Calculated properties

Crystal, Symmetry, Theory, Magnetic moment per atom [Bohr magnetons per atom]
BaTiRuO6, P312, HSE06 hybrid DFT, 0.22